Simulation summary

We ran GGA-PBEsol on ordered CaS0.5Te0.5 in R-3m and found that its G_Hill is 32.17 GPa, its polycrystalline Young's modulus (Hill) is 79.27 GPa, its c11 is 88.87 GPa, its c12 is 26.12 GPa and its c13 is 32.76 GPa.

We ran WC on Ga5IrSc in P4/mmm and found that its calculated band gap Eg is 0.00 eV.

We ran PET-OMAD-S (machine-learned potential) on AlAu2Zn in Cm (remark: without LO-TO splitting) and found that its maximum zone-center phonon frequency (no LO-TO splitting) is 262 cm-1.

When AgAlBrCl3 in P1 is calculated with HSE, the calculated band gap Eg is 4.94 eV.

We ran r²SCAN on Pb2SSe2Sn in P-3m1 (-2% equibiaxial strain in (10-10)) and found that its lattice parameter c is 10.29 Å, its crystal density is 7.362 g cm⁻³, its mean NN distance is 2.973 Å, its shortest Sn nearest-neighbour distance is 2.983 Å, its longest Sn bond length in the first coordination shell is 3.008 Å and its (10-10) out-of-plane strain is 1.807 %.

We ran r2SCAN+D3(BJ) on GeSSe5Sn2 in P3m1 and found that its unit cell dimension a is 3.725 Å, its lattice parameter c is 18.40 Å, its crystal density is 5.535 g cm⁻³, its mean NN distance is 2.637 Å, its shortest Sn nearest-neighbour distance is 2.682 Å and its longest Sn bond length in the first coordination shell is 2.685 Å.

We ran HSE on ordered PbSnSe0.5Te1.5 in R3m (-1% equibiaxial strain in (0001)) and found that its (0001) out-of-plane strain is 1.235 %.

When Cs2F5MoO in I4mm (-2.4% equibiaxial strain in (001)) is calculated with GGA-PBEsol, the magnetization M is 0.11 Bohr magnetons per atom.